With DD-PBE0 + transition-state theory with r2SCAN prefactors, we obtain for H interstitial in amorphous Ga-Zn-O (Ga:Zn = 2:1) (168-atom sample no. 4) (remark: a learned potential made the glass; the activation energy is too high, to judge by measurements) a lg(D / cm² s⁻¹) at 100 °C for q = +1 of -19.9, a lg(D / cm² s⁻¹) at 200 °C for q = +1 of -15.8, a lg(D / cm² s⁻¹) at 300 °C for q = +1 of -13.2 and a lg(D / cm² s⁻¹) at 400 °C for q = +1 of -11.3.
With HSE06 (relaxed in HSE06) + transition-state theory with r2SCAN prefactors, we obtain for H interstitial in amorphous In-Zn-O (In:Zn = 1:1) (162-atom sample no. 4) (remark: a learned potential made the glass; the activation energy is too high, to judge by measurements; corrected for the glass's own relaxation) a lg(D / cm² s⁻¹) at 100 °C for q = +1 of -20.9, a lg(D / cm² s⁻¹) at 200 °C for q = +1 of -16.9, a lg(D / cm² s⁻¹) at 300 °C for q = +1 of -14.3 and a lg(D / cm² s⁻¹) at 400 °C for q = +1 of -12.4.
With HISS + transition-state theory with r2SCAN prefactors, we obtain for a-In-Ga-Zn-O (In:Ga:Zn = 3:1:1) containing an H_i defect (mean over samples) (remark: a learned potential made the glass; the activation energy is too high, to judge by measurements) a trap-limited defect diffusivity at 100 °C as log10(D in cm²/s), E_F at the CBM, trapping in charge state -1 of -19.3, a trap-limited defect diffusivity at 200 °C as log10(D in cm²/s), E_F at the CBM, trapping in charge state -1 of -15.4, a trap-limited defect diffusivity at 300 °C as log10(D in cm²/s), E_F at the CBM, trapping in charge state -1 of -12.9 and a trap-limited defect diffusivity at 400 °C as log10(D in cm²/s), E_F at the CBM, trapping in charge state -1 of -11.2.
Calculations on an O vacancy in amorphous In-Ga-Zn oxide (In:Ga:Zn = 4:2:3) (168-atom sample no. 3) with DD-PBE0 + transition-state theory with r2SCAN prefactors (remark: a learned potential made the glass; not checked against measurements; corrected for the glass's own relaxation) yield a lg(D / cm² s⁻¹) at 100 °C for q = +2 of -23.1, a lg(D / cm² s⁻¹) at 200 °C for q = +2 of -18.5, a lg(D / cm² s⁻¹) at 300 °C for q = +2 of -15.4 and a lg(D / cm² s⁻¹) at 400 °C for q = +2 of -13.2.
With HSE06 + transition-state theory with r2SCAN prefactors, we obtain for O vacancy in amorphous In–Ga–O with a cation ratio In:Ga of 3:1 (180-atom sample no. 7) (remark: a learned potential made the glass; not checked against measurements) a lg(D / cm² s⁻¹) at 100 °C for q = +2 of -23.6, a lg(D / cm² s⁻¹) at 200 °C for q = +2 of -19.3, a lg(D / cm² s⁻¹) at 300 °C for q = +2 of -16.6 and a lg(D / cm² s⁻¹) at 400 °C for q = +2 of -14.6.
With DD-PBE0 + transition-state theory with r2SCAN prefactors, we obtain for a-In-Ga-Zn-O (In:Ga:Zn = 2:1:1) containing an H_i defect (171-atom sample no. 4) (remark: a learned potential made the glass; the activation energy is too high, to judge by measurements) a lg(D / cm² s⁻¹) at 100 °C for q = +1 of -16.3, a lg(D / cm² s⁻¹) at 200 °C for q = +1 of -13.5, a lg(D / cm² s⁻¹) at 300 °C for q = +1 of -11.7 and a lg(D / cm² s⁻¹) at 400 °C for q = +1 of -10.3.
With HSE06 (relaxed in HSE06) + transition-state theory with r2SCAN prefactors, we obtain for interstitial H in amorphous In-Ga-Zn oxide (In:Ga:Zn = 3:1:2) (168-atom sample no. 4) (remark: a learned potential made the glass; the activation energy is too high, to judge by measurements) a lg(D / cm² s⁻¹) at 100 °C for q = +1 of -17.5, a lg(D / cm² s⁻¹) at 200 °C for q = +1 of -14.0, a lg(D / cm² s⁻¹) at 300 °C for q = +1 of -11.7 and a lg(D / cm² s⁻¹) at 400 °C for q = +1 of -10.1.
Calculations on O-site vacancy in amorphous quaternary In–Ga–Zn–O, In:Ga:Zn = 2:3:1 (174-atom sample no. 4) with DD-PBE0 + transition-state theory with r2SCAN prefactors (remark: a learned potential made the glass; not checked against measurements; corrected for the glass's own relaxation) yield a trap-limited defect diffusivity at 100 °C as log10(D in cm²/s), E_F at the CBM, trapping in charge state 0 of -26.0, a trap-limited defect diffusivity at 200 °C as log10(D in cm²/s), E_F at the CBM, trapping in charge state 0 of -20.5, a trap-limited defect diffusivity at 300 °C as log10(D in cm²/s), E_F at the CBM, trapping in charge state 0 of -16.9 and a trap-limited defect diffusivity at 400 °C as log10(D in cm²/s), E_F at the CBM, trapping in charge state 0 of -14.3.